Relaxed structures from a DFT study of the reaction InMe3 → InMe2* + Me* (dissociative adsorption) on Mo(110), with half a layer of O in threefold hollows (2×1)

They can include metastable forms and reference structures, such as a clean host or a free molecule. Learned potentials proposed many of the starting structures, and made any amorphous part.

A slab (C3H9InMo64O8), relaxed in r2SCAN+rVV10 with the first 32 atoms held:
85
Lattice="10.8912 0 0 -3.6304 10.2683 0 0 0 25" pbc="T T F"
Mo 0.908 1.284 6
Mo 3.63 1.284 6
Mo 6.353 1.284 6
Mo 9.076 1.284 6
Mo 0 3.851 6
Mo 2.723 3.851 6
Mo 5.446 3.851 6
Mo 8.168 3.851 6
Mo -0.908 6.418 6
Mo 1.815 6.418 6
Mo 4.538 6.418 6
Mo 7.261 6.418 6
Mo -1.815 8.985 6
Mo 0.908 8.985 6
Mo 3.63 8.985 6
Mo 6.353 8.985 6
Mo 0 0 8.223
Mo 2.723 0 8.223
Mo 5.446 0 8.223
Mo 8.168 0 8.223
Mo -0.908 2.567 8.223
Mo 1.815 2.567 8.223
Mo 4.538 2.567 8.223
Mo 7.261 2.567 8.223
Mo -1.815 5.134 8.223
Mo 0.908 5.134 8.223
Mo 3.63 5.134 8.223
Mo 6.353 5.134 8.223
Mo -2.723 7.701 8.223
Mo 0 7.701 8.223
Mo 2.723 7.701 8.223
Mo 5.446 7.701 8.223
Mo 3.612 1.297 10.43
Mo 9.057 1.303 10.424
Mo 2.703 3.86 10.426
Mo 8.146 3.868 10.432
Mo 1.798 6.437 10.437
Mo 7.24 6.431 10.428
Mo 0.894 8.995 10.436
Mo 6.337 9.001 10.425
Mo 0.902 1.292 10.482
Mo 6.346 1.294 10.483
Mo -0.005 3.86 10.481
Mo 5.437 3.861 10.488
Mo -0.915 6.427 10.483
Mo 4.528 6.431 10.488
Mo -1.819 8.992 10.483
Mo 3.623 8.992 10.487
Mo 5.34 0.08 12.624
Mo 10.785 0.082 12.622
Mo 4.427 2.646 12.637
Mo 9.869 2.647 12.627
Mo 3.505 5.193 12.61
Mo 8.953 5.217 12.631
Mo 8.049 7.781 12.634
Mo 1.832 2.531 12.694
Mo 7.276 2.544 12.696
Mo 0.917 5.095 12.685
Mo 6.364 5.109 12.705
Mo 0.005 7.67 12.694
Mo 5.466 7.677 12.683
Mo 2.599 7.766 12.685
Mo -0.887 10.236 12.699
Mo 4.56 10.247 12.682
O 1.303 0.911 13.808
O 6.754 0.914 13.805
O 0.394 3.476 13.805
O 5.845 3.484 13.817
O -0.513 6.037 13.806
O 4.912 6.052 13.848
O -1.423 8.613 13.809
O 4.092 8.649 13.808
H 1.789 7.262 14.712
H 2.529 3.805 15.611
C 2.227 7.451 15.72
H 4.253 3.394 15.834
H 2.475 8.508 15.805
In 3.979 6.136 16.061
C 3.434 4.025 16.182
H 5.94 8.005 16.302
H 1.402 7.203 16.394
H 6.655 6.397 16.556
C 5.805 7.038 16.793
H 3.231 3.776 17.227
H 5.783 7.2 17.871
